[HSE06] In3AlSb2As2 [C2]: mean electron mass = 0.05 electron masses
[PBEsol] K2NaI2Br [Immm]: mean electron mass = 0.32 electron masses
[rev-vdW-DF2] CsCuC2 [P4/mmm]: mean electron mass = 0.45 electron masses
[r²SCAN+rVV10] Cd2Hg2ZnS5 [I-4m2]: mean electron mass = 0.10 electron masses
[r2SCAN] YAlO2S [P4mm]: mean electron mass = 0.49 electron masses
[HISS] Rb2PBr5 [I4mm]: mean electron mass = 0.57 electron masses
[PBEsol+SOC] NaLi2InP2 [P-3m1]: mean electron mass = 0.38 electron masses
[HISS] Ag2CdGeTe4 [I-4]: mean electron mass = 0.11 electron masses
[r2SCAN] AuIrS2 [R-3m]: mean electron mass = 0.38 electron masses
[vdW-DF3-opt2] Mg3ZnSe4 [Cmmm]: mean electron mass = 0.26 electron masses
[PBEsol] Mg2LaAgF8 [I4/mmm]: mean electron mass = 0.56 electron masses
[HSE06] Al5P2AsSb2 [R3m]: mean electron mass = 0.34 electron masses
[LDA] BaIn2S2Se2 [Cccm]: mean electron mass = 0.24 electron masses
[TASK] Mg3BeN2O [P4/mmm]: mean electron mass = 0.34 electron masses
[HLE17] CsRbPb2I6 [Pmn21]: mean electron mass = 0.69 electron masses
[r2SCAN] LaAuSe2 [Pnnm]: mean electron mass = 0.40 electron masses